DFT results

At the r²SCAN level, the tetragonal calcium molybdenum oxide(110) surface [I41/amd] (5.2 Å film) shows an ionization potential of 7.9 eV.